DFT results

formula & symmetry & system & functional & remark & result & measured \\
\hline
BiSb3 & Fm-3m & - & PBEsol & doubtful: the cell and its end members may not have kept one structure & enthalpy of mixing ΔH_mix with respect to pure Im3̄m antimony and Im3̄m bismuth 5.172 meV atom⁻¹ & - \\
ZrTi₂SnS₈ & Pm & - & LDA & doubtful: it includes the strain energy of another functional's geometry & E_f -1.3 eV/atom & - \\
LaAsO₄ & I4₁/amd & - & PBEsol & - & calculated band gap Eg 3.6 eV & - \\
TiPdSi2 & Pmn21 & (100) surface, 5.9 Å film & PBEsol & - & DOS near EF (about ±0.2 eV) 0.663 states/eV per atom & - \\
Zr₃TiN₂ & Amm2 & (010) slab, 3.8 Å thick & r²SCAN & - & work function 3.5 eV & - \\
NaLi₃F₄ & Pm3̄m & - & r²SCAN & - & volume 9 A^3/atom & - \\
tetragonal WSi2 & I4/mmm & neutral Si vacancy, 27-atom cell, Si-rich & PET-MAD-S 1.6 (machine-learned potential) & - & defect formation enthalpy ΔHf 1.8 eV & - \\
YSc3B8 & P6/mmm & C substituting for B (site 1 of 2), 1 in 16 & r²SCAN & - & DOS near EF (about ±0.4 eV) 0.269 states/eV per atom & - \\
InAl₂GaAs₃Sb & Cm & (010) slab, 6.2 Å thick & LDA & - & ionization energy 5.2 eV & - \\
Ga3Al3As3SbP2 & P31m & - & r²SCAN & - & lattice constant a 6.933 Å; lattice constant c 6.586 Å & - \\
W5Ge3 & P63/mcm & neutral W vacancy (8-fold site), 32-atom cell, Ge-rich & PET-OMAD-S (machine-learned potential) & - & defect formation enthalpy ΔHf -0.8 eV & - \\
rock-salt AlAs & Fm3̄m & silicon replacing arsenic (SiAs), substituted fraction x = 1/27 & LAK & doubtful & DOS near EF (about ±0.4 eV) 0.286 states/eV per atom & - \\
KNiS₂ & C2/c & (001) slab, 10.2 Å thick & PBEsol & - & DOS near EF (about ±0.2 eV) 0.795 states/eV per atom & - \\
LaTeF & P4/nmm & (100) slab, 8.5 Å thick & HSE06 & - & calculated minimum vertical band gap 2.303 eV & - \\
CdZnO₂ & P3m1 & (112̄0) slab, 6.9 Å thick & HSE06@PBE & - & electron affinity (EA) 4.9 eV & - \\
Ga₂NP & P3m1 & (112̄0) slab, 3.5 Å thick & vdW-DF-C09 & - & electron affinity (EA) 3.2 eV & - \\
MgZn₃O₄ & Cm & (010) slab, 6.5 Å thick & rigid-ion Morse (force field) & - & surface energy γ 1.3 J/m2 & - \\
Pb5Zr3Ti2O15 & Cm & Ga substituting for Pb (site 3 of 5), 1 in 5 & PW91 & - & net spin magnetic moment per cell 1 μB; largest local magnetic moment (spin contribution) 0.581 μB & - \\
wurtzite InAs & - & (101̄0) slab, 3.7 Å thick & LDA & - & electron affinity (EA) 3.8 eV & InAs (zincblende, F-43m): electron affinity 4.92 eV (298 K) \\
CsCl-type ZrOs & - & cobalt replacing osmium (CoOs), 12.5% Co substitution & r²SCAN & - & spin polarisation of the electronic states near the Fermi level 39.07 %; net spin magnetic moment per cell 1.249 μB; largest local magnetic moment (spin contribution) 1.593 μB & - \\
Ca2AuN & P21/m & neutral Ca vacancy (15-fold site), 32-atom cell, from the pure elements & r²SCAN & doubtful: it includes the strain energy of another functional's geometry & defect formation enthalpy ΔHf 4.4 eV & - \\
W₃Mo & Immm & (010) slab, 8.9 Å thick & PBEsol & - & DOS near EF (about ±0.2 eV) 0.768 states/eV per atom & - \\
ScInGaN₃ & P3m1 & neutral native nitrogen interstitial (Nᵢ), 24 atoms per supercell & PBEsol & - & greatest distance moved by any host atom 0.582 Å & - \\
TaSnSe4 & P2/m & sheet, 1 layer & r²SCAN & - & DOS near EF (about ±0.2 eV) 0.396 states/eV per atom & - \\
In3GaP4 & P-43m & - & rSCAN & - & hole eff. mass (directional harmonic avg.) 0.196 m_e & - \\
Al₄GeO₈ & C2/m & (001) slab, 15.2 Å thick & PBE & - & calculated band gap Eg 1.9 eV & - \\
HfSi₂ & - & film, in (110) orientation,, around 11 Å in thickness & PBEsol & - & work function 3.4 eV & - \\
B₂NP & R3m & germanium replacing boron (GeB) (next to 1 N), substituted fraction x = 1/26 & r²SCAN & - & lattice constant a 2.933 Å; lattice constant c 14.56 Å; average distance from the dopant site to its nearest neighbor 1.846 Å; lattice volume change on a per-atom basis 2.736 % & - \\
BaCaSi₄ & C222₁ & (110) slab, 6.5 Å thick & PBEsol & - & surface energy γ 0.8 J/m2 & - \\
KAgSb₂S₄ & C2 & - & PBE & - & volume 29 A^3/atom & - \\
ZnGeFe₄O₈ & F4̄3m & - & PBEsol & - & calculated band gap Eg 0.0 eV & - \\
NaCl-type CsF & - & potassium replacing cesium (KCs), substituted fraction x = 1/16 & r²SCAN & - & lattice constant a 5.977 Å; ⟨d⟩ from the doped site to its 6 NNs 2.812 Å; lattice volume change on a per-atom basis -1.832 % & - \\